Computed values

When NiMoO4 in R-3 is calculated with r2SCAN+U+rVV10, the formation energy is -1.65 eV per atom. In the lab, NiMoO4 (C2/m) shows a formation enthalpy of -251.3 kcal/mol (298 K). We ran HSE06 on RbTlMgSnO4 in R3c and found that its formation energy is -1.64 eV per atom. When the (13-1) CsMoReO7 surface in Cc is calculated with r2SCAN+U+rVV10 (remark: perhaps lowered by a distortion), the surface energy is 0.46 J/m². We ran r2SCAN+U+rVV10 on TlCu3O2 in R-3m and found that its volume is 16.3 Å³ per atom.